- La₂Ru₃Mn (R3̄m): SevenNet-l3i5 (machine-learned potential) average volume per atom 18.8 A^3/atom